* gaseous (SiCl3)2O, name: hexachlorodisiloxane: PBE0-D3(BJ)//ωB97X-D3(BJ) (remark: this method's mean absolute error is over its lab check's limit) adiabatic electron affinity 0.85 eV
* gaseous FeCl2(CO)3, name: tricarbonyldichloroiron: B2GP-PLYP-D3(BJ)//ωB97X-D3(BJ) (remark: not checked against measurements; a ground state's spin is unsure; spin-contaminated) adiabatic electron affinity 2.76 eV
* gaseous SiHBr3, name: tribromosilane: PBE0-D3(BJ)//ωB97X-D3(BJ) (remark: not checked against measurements) adiabatic electron affinity 1.05 eV, anion vertical detachment energy 2.79 eV
* gaseous Ta(O)H(OiPr)2, name: hydridodiisopropoxooxotantalum: B2GP-PLYP-D3(BJ)//ωB97X-D3(BJ) (remark: not checked against measurements; the ion is at best metastable; a dipole-bound anion wouldn't show in this basis) adiabatic electron affinity -0.22 eV
* gaseous Al(iPr)Cl2, name: dichloro(isopropyl)aluminium: CCSD(T)//ωB97X-D3(BJ) (remark: not checked against measurements) adiabatic electron affinity 0.91 eV, anion vertical detachment energy 1.95 eV
* gaseous MnI(CO)3, name: tricarbonyliodomanganese: B2GP-PLYP-D3(BJ)//ωB97X-D3(BJ) (remark: not checked against measurements; a ground state's spin is unsure; spin-contaminated) adiabatic electron affinity 1.64 eV
* gaseous WO2H, name: hydridodioxotungsten: B2GP-PLYP-D3(BJ)//ωB97X-D3(BJ) (remark: not checked against measurements; a ground state's spin is unsure) adiabatic electron affinity 1.95 eV, anion vertical detachment energy 2.38 eV
* gaseous IrCp(cod), name: (1,5-cyclooctadiene)(cyclopentadienyl)iridium: PBE0-D3(BJ)//ωB97X-D3(BJ) (remark: not checked against measurements; the ion is at best metastable) adiabatic electron affinity -0.68 eV, anion vertical detachment energy 0.34 eV
* gaseous La(SH)2, name: bis(sulfanyl)lanthanum: ωB97M-V//ωB97X-D3(BJ) (remark: not checked against measurements; a ground state's spin is unsure) adiabatic electron affinity 1.32 eV, anion vertical detachment energy 1.35 eV
* gaseous Co(MeCp)(CO)2, name: dicarbonyl(methylcyclopentadienyl)cobalt: r2SCAN-D4//ωB97X-D3(BJ) (remark: not checked against measurements; the double hybrid and the other functionals disagree) adiabatic electron affinity 0.60 eV, anion vertical detachment energy 1.22 eV
* gaseous Ir(EtCp)(cod), name: (1,5-cyclooctadiene)(ethylcyclopentadienyl)iridium: ωB97M-V//ωB97X-D3(BJ) (remark: not checked against measurements; the ion is at best metastable) adiabatic electron affinity -0.79 eV, anion vertical detachment energy 0.38 eV
* gaseous SbClBr, name: bromochloroantimony: PBE0-D3(BJ)//ωB97X-D3(BJ) (remark: not checked against measurements; a ground state's spin is unsure) adiabatic electron affinity 1.90 eV, anion vertical detachment energy 3.45 eV
* gaseous ZrF4(NMe3), name: tetrafluoro(trimethylamine)zirconium: ωB97M-V//ωB97X-D3(BJ) (remark: not checked against measurements; the ion is at best metastable; a dipole-bound anion wouldn't show in this basis) adiabatic electron affinity -0.17 eV
* gaseous ReCl3, name: rhenium trichloride: PBE0-D3(BJ)//ωB97X-D3(BJ) (remark: not checked against measurements; a ground state's spin is unsure; the ion may have a lower form) adiabatic electron affinity 2.36 eV, anion vertical detachment energy 3.00 eV
* gaseous nBuSH, name: 1-butanethiol: ωB97M-V//ωB97X-D3(BJ) (remark: not checked against measurements; the ion is at best metastable) adiabatic electron affinity (the anion is in loosely held pieces) -0.61 eV
* gaseous CF3CF2CHCH: ωB97M-V//ωB97X-D3(BJ) (remark: not checked against measurements) adiabatic electron affinity 1.83 eV
* gaseous N2F4, name: tetrafluorohydrazine: CCSD(T)//ωB97X-D3(BJ) (remark: not checked against measurements) adiabatic electron affinity (the anion is in loosely held pieces) 1.90 eV, anion vertical detachment energy (the anion is in loosely held pieces) 4.94 eV
* gaseous TiCp(OMe)2, name: (cyclopentadienyl)dimethoxotitanium: r2SCAN-D4//ωB97X-D3(BJ) (remark: not checked against measurements; a ground state's spin is unsure; more diffuse functions might bind the anion more; the ion is at best metastable) adiabatic electron affinity -0.10 eV, anion vertical detachment energy 0.00 eV
* gaseous Si(iBu)F2, name: difluoro(isobutyl)silicon: r2SCAN-D4//ωB97X-D3(BJ) (remark: this method's mean absolute error is over its lab check's limit) adiabatic electron affinity 1.48 eV
* gaseous 4-NCC6H4NH2, name: 4-aminobenzonitrile: PBE0-D3(BJ)//ωB97X-D3(BJ) (remark: this method's mean absolute error is over its lab check's limit; more diffuse functions might bind the anion more; the ion is at best metastable; a dipole-bound anion wouldn't show in this basis) adiabatic electron affinity -0.14 eV
* gaseous As(OMe)3, name: trimethoxyarsine: PBE0-D3(BJ)//ωB97X-D3(BJ) (remark: not checked against measurements; the ion is at best metastable) adiabatic electron affinity -0.20 eV, anion vertical detachment energy 1.85 eV
* gaseous Te(iPr)2, name: diisopropyltellurium: ωB97M-V//ωB97X-D3(BJ) (remark: not checked against measurements; the ion is at best metastable) adiabatic electron affinity (the anion is in loosely held pieces) -0.09 eV
* gaseous Hacac, name: acetylacetone (enol): r2SCAN-D4//ωB97X-D3(BJ) (remark: this method's mean absolute error is over its lab check's limit; more diffuse functions might bind the anion more; the ion is at best metastable; a dipole-bound anion wouldn't show in this basis) adiabatic electron affinity 0.00 eV
* gaseous Mo(iPrCp)H2, name: dihydrido(isopropylcyclopentadienyl)molybdenum: B2GP-PLYP-D3(BJ)//ωB97X-D3(BJ) (remark: not checked against measurements; a ground state's spin is unsure) adiabatic electron affinity 1.02 eV, anion vertical detachment energy 1.18 eV
* gaseous c-C4H2F6, name: 1,1,2,2,3,3-hexafluorocyclobutane: ωB97M-V//ωB97X-D3(BJ) (remark: not checked against measurements; the ion is at best metastable) adiabatic electron affinity (the anion is much stretched) -0.30 eV, anion vertical detachment energy (the anion is much stretched) 2.69 eV
* gaseous InMe3(OMe2), name: (dimethyl ether)trimethylindium: ωB97M-V//ωB97X-D3(BJ) (remark: not checked against measurements; the ion is at best metastable; a dipole-bound anion wouldn't show in this basis) adiabatic electron affinity (the anion is in loosely held pieces) -0.13 eV
* gaseous Zn(allyl)Me, name: (allyl)(methyl)zinc: B2GP-PLYP-D3(BJ)//ωB97X-D3(BJ) (remark: not checked against measurements; the ion is at best metastable) adiabatic electron affinity -0.28 eV, anion vertical detachment energy 0.35 eV
* gaseous SiH2MeCl, name: chloro(methyl)silane: B2GP-PLYP-D3(BJ)//ωB97X-D3(BJ) (remark: the ion is at best metastable) adiabatic electron affinity -0.62 eV
* gaseous BiH3, name: bismuth trihydride: ωB97M-V//ωB97X-D3(BJ) (remark: not checked against measurements; the ion is at best metastable) adiabatic electron affinity -0.38 eV, anion vertical detachment energy 0.71 eV
* gaseous IrCl3(NH2), name: amidotrichloroiridium: r2SCAN-D4//ωB97X-D3(BJ) (remark: not checked against measurements; a ground state's spin is unsure) adiabatic electron affinity 3.52 eV, anion vertical detachment energy 3.58 eV
* gaseous ZnCl(NHMe2), name: chloro(dimethylamine)zinc: ωB97M-V//ωB97X-D3(BJ) (remark: not checked against measurements) adiabatic electron affinity (the anion is in loosely held pieces) 1.75 eV
* gaseous SiCl3CHSiCl3: ωB97M-V//ωB97X-D3(BJ) (remark: not checked against measurements) adiabatic electron affinity 3.50 eV